First-principles data

Crystal; Space group; Case; Functional; Remark; Result; experiment
Sn4Ni3; C2/m, monoclinic; (001) facet, 9.9 Å film; DFT (LDA); -; surface energy per unit area 1.16 J/m^2; -
TiTeSe; -; nanosheet; DFT (LDA); -; "length of lattice vector a 3.531 Å; average nearest-neighbour interatomic distance 2.573 Å; thickness d from the bottommost to the topmost atom 3.264 Å; mean Te–neighbor distance (3 nearest neighbors) 2.747 Å"; -
CaCuO2; P4/mmm; neutral Cu-on-Ca antisite, 32-atom cell; DFT-PBE; -; average DOS within approximately ±0.4 eV of the Fermi level 0.253 states/eV per atom; -
Y2SiGeO7; Cm, monoclinic; -; DFT-PBEsol; -; incompressibility 134 GPa; -
Ti; P6/mmm; (0001) surface, 7.5 Å film; DFT-PBEsol; doubtful: it includes the strain energy of another functional's geometry; surface energy per unit area 2.64 J/m^2; Ti (P63/mmc): mean surface energy 1.7 J/m²
NbWS3Se; P3m1; neutral Se-on-W antisite, 24-atom cell; PBE+D3(BJ); -; average DOS within approximately ±0.4 eV of the Fermi level 0.505 states/eV per atom; -
W2S3Se; Cm; sheet, 1 layer; DFT-PBE; -; electron effective mass m* 0.39 m0; -
Janus SnSSe; -; nanosheet, 3 layers; r2SCAN+D3(BJ); doubtful; E_vac − E_CBM 5.71 eV; -
wurtzite gallium monophosphide; -; carbon atom occupying a phosphorus lattice site (CP), 1 in 18; DFT-PBE; -; "length of lattice vector a 3.845 Å; lattice parameter c 6.335 Å; mean dopant–neighbour distance over the 4 closest atoms 2.044 Å; ΔV_atom/V_atom -2.777 %"; -
SnPb4SeTe4; R3m, rhombohedral; (11-20) facet, 9.1 Å film; DFT (LDA); -; valence band maximum below the vacuum level 4.91 eV; -
copper monoxide; P63mc, hexagonal; (10-10) facet, 5.3 Å film; MACE-MPA-0 (machine-learned potential); -; surface energy per unit area 0.41 J/m^2; -
cesium hexaiodostannate(IV); Fm-3m, cubic; (111) facet, 13.3 Å film; DFT-PBEsol; -; E_vac − E_CBM 5.37 eV; -
YScN2; P4/mmm, tetragonal; (110) facet, 7.1 Å film; DFT-PBE; -; surface energy per unit area 0.96 J/m^2; -
YPbPSe; P4/mmm; -; DFT-PBE; -; "length of lattice vector a 4.181 Å; lattice parameter c 5.955 Å; mass per unit volume 6.479 g cm⁻³; average nearest-neighbour interatomic distance 2.956 Å; minimum atomic pair distance r_min 2.956 Å"; -
LiCu3; Fmmm; neutral Cu vacancy (site 2 of 2), under -0.5% of biaxial strain in the (110) plane, 32-atom cell, Cu-rich; PBE+D3(BJ); doubtful: it includes the strain energy of another functional's geometry; formation energy E_f 1.38 eV; -
ordered NbAs0.5P0.5; Cm, monoclinic; (010) facet, 6.8 Å film; DFT-PBE; -; surface energy per unit area 2.33 J/m^2; -
aluminium sulphide; R-3c, rhombohedral; neutral sulfur self-interstitial (S_i), 30-atom cell, S-rich; revPBE; doubtful: it includes the strain energy of another functional's geometry; formation energy E_f 3.58 eV; -
IrPd3La2Ge4; P4mm, tetragonal; zinc atom occupying a germanium lattice site (ZnGe) (next to 2 Ir and 2 Pd), 25% Zn; DFT-PBE; -; "length of lattice vector a 4.401 Å; lattice parameter c 10.14 Å; mean dopant–neighbour distance over the 4 closest atoms 2.549 Å; ΔV_atom/V_atom -0.137 %"; -
SnAlSrH; P3m1, trigonal; (11-20) facet, 8.9 Å film; DFT-r2SCAN; -; valence band maximum below the vacuum level 4.04 eV; -
γ-nickel; -; (001) facet, 5.2 Å film; DFT-PBE; -; electron work function 4.99 eV; work function 5.22 eV ((001) face)
InAl2Y3N6; P3m1, trigonal; -; DFT-PBE; doubtful: it includes the strain energy of another functional's geometry; formation energy from the elements -1.04 eV/atom; -
xenotime-type scandium(III) phosphate; -; (110) facet, 4.7 Å film; DFT-PBE; -; "average nearest-neighbour interatomic distance 1.652 Å; film thickness (nucleus to nucleus) 4.211 Å; minimum atomic pair distance r_min 1.543 Å"; -
zinc-blende Si0.5Ge0.5; -; -; DFT-r2SCAN; -; "polycrystalline shear modulus in the Voigt-Reuss-Hill approximation 63.86 GPa; Young's modulus E in the Hill approximation 153.0 GPa; elastic modulus C11 148.8 GPa; elastic modulus C12 52.05 GPa; elastic modulus C44 76.89 GPa; Poisson's ratio (Hill) 0.198"; -
AlBa2Sb; -; slab model of the (010) surface, about 10 Å thick (on the ordered crystal's own axes), with P for the outermost Sb; DFT-PBE; -; electron work function 2.67 eV; -